DFT results

According to SevenNet-l3i5 (machine-learned potential), Hf3ZrIr4Sn4 (space group Pm) (remark: doubtful: it relaxed to a cell whose proportions differ from the given one's by over 8%) has a ΔHf of -0.58 eV atom⁻¹.